Simulation summary

decomposition of the OH adsorbate to H and O adatoms on ruthenium (0001) by harmonic transition-state theory on rev-vdW-DF2 (remark: this method missed its lab check on barriers) → base-10 logarithm of the forward reaction rate constant in s⁻¹ at 200 °C 4.6, base-10 logarithm of the forward reaction rate constant in s⁻¹ at 300 °C 6.1, base-10 logarithm of the forward reaction rate constant in s⁻¹ at 400 °C 7.1, log10(k_rev/s⁻¹) at 300 °C, per site at unit coverages -0.7
step in which adsorbed CH2C and adsorbed O react to give adsorbed CHC and adsorbed OH on W(110) by harmonic transition-state theory on optB88-vdW//rev-vdW-DF2 (remark: the same calculation in rev-vdW-DF2 missed its lab check on barriers; a lower path, on which other bonds change too, may exist) → lg(kf/s⁻¹) at 200 °C, site-normalised, unit coverages -2.5, lg(kf/s⁻¹) at 300 °C, site-normalised, unit coverages 0.2, lg(kf/s⁻¹) at 400 °C, site-normalised, unit coverages 2.1, log10(k_rev/s⁻¹) at 300 °C, per site at unit coverages 2.3
hydrogen abstraction from CH3CH2OH* by hfac* yielding CH3CH2O* and Hhfac* on the (111) face of rhodium, Hhfac: hexafluoroacetylacetone (enol), hfac: hexafluoroacetylacetonate by harmonic transition-state theory on rev-vdW-DF2 (remark: this method missed its lab check on barriers; a lower minimum lies just before the saddle) → lg(kf/s⁻¹) at 200 °C, site-normalised, unit coverages 11.0, lg(kf/s⁻¹) at 300 °C, site-normalised, unit coverages 11.1, lg(kf/s⁻¹) at 400 °C, site-normalised, unit coverages 11.1
H atom transfer from adsorbed CH2NH to the Si-terminated C54-TiSi2(111) surface, leaving CH2N* by harmonic transition-state theory on optB88-vdW//rev-vdW-DF2 (remark: the same calculation in rev-vdW-DF2 missed its lab check on barriers) → base-10 logarithm of the forward reaction rate constant in s⁻¹ at 200 °C 1.2, base-10 logarithm of the forward reaction rate constant in s⁻¹ at 300 °C 3.4, base-10 logarithm of the forward reaction rate constant in s⁻¹ at 400 °C 4.9, log10(k_rev/s⁻¹) at 300 °C, per site at unit coverages 4.3, base-10 logarithm of the reactive sticking coefficient at 300 °C -0.3
Si2(ads) → 2 Si(ads) on Mo(110) by harmonic transition-state theory on r2SCAN+rVV10//rev-vdW-DF2 (remark: the same calculation in rev-vdW-DF2 missed its lab check on barriers; the saddle is mainly another motion than the bond's breaking) → base-10 logarithm of the forward reaction rate constant in s⁻¹ at 200 °C 4.1, base-10 logarithm of the forward reaction rate constant in s⁻¹ at 300 °C 5.6, base-10 logarithm of the forward reaction rate constant in s⁻¹ at 400 °C 6.7, log10(k_rev/s⁻¹) at 300 °C, per site at unit coverages 6.5
transfer of one H atom from adsorbed C6H6 to the Ir(111) surface to leave adsorbed cyclo[CCHCHCHCHCH] by harmonic transition-state theory on optB88-vdW//rev-vdW-DF2 (remark: the same calculation in rev-vdW-DF2 missed its lab check on barriers) → base-10 logarithm of the forward reaction rate constant in s⁻¹ at 200 °C 1.2, base-10 logarithm of the forward reaction rate constant in s⁻¹ at 300 °C 3.4, base-10 logarithm of the forward reaction rate constant in s⁻¹ at 400 °C 5.0, log10(k_rev/s⁻¹) at 300 °C, per site at unit coverages 7.3, base-10 logarithm of the reactive sticking coefficient at 300 °C 0.0
the reaction CH2CH* → C2H2* + H* on Si-terminated hexagonal MoSi2(10-11) by harmonic transition-state theory on optB88-vdW//rev-vdW-DF2 (remark: the same calculation in rev-vdW-DF2 missed its lab check on barriers; the saddle has no imaginary mode on a rigid slab; the barrier may be too low, as DFT didn't follow the whole path) → base-10 logarithm of the forward reaction rate constant in s⁻¹ at 200 °C 5.6, base-10 logarithm of the forward reaction rate constant in s⁻¹ at 300 °C 6.9, base-10 logarithm of the forward reaction rate constant in s⁻¹ at 400 °C 7.8, log10(k_rev/s⁻¹) at 300 °C, per site at unit coverages 4.9
reaction NH2* + NH* → NH3* + N* on Hf/N-terminated HfN(100) by harmonic transition-state theory on rev-vdW-DF2 (remark: this method missed its lab check on barriers; the program warned about an electronic state) → lg(kf/s⁻¹) at 200 °C, site-normalised, unit coverages -1.7, lg(kf/s⁻¹) at 300 °C, site-normalised, unit coverages 1.1, lg(kf/s⁻¹) at 400 °C, site-normalised, unit coverages 3.0